[r2SCAN meta-GGA] cubic TaIrGe (F4̄3m), cobalt substitutional on iridium, 1 in 8: lattice constant a = 5.948 Å, mean distance from the doped site to its 8 nearest neighbours = 2.501 Å, change in volume per atom = -1.797 %
[r2SCAN meta-GGA] tetragonal ScTi₂Co₃ (P4/mmm): lattice constant a = 3.026 Å, lattice constant c = 9.208 Å, density = 6.251 g/cm³, mean distance to the nearest neighbour = 2.588 Å, shortest distance between two atoms = 2.539 Å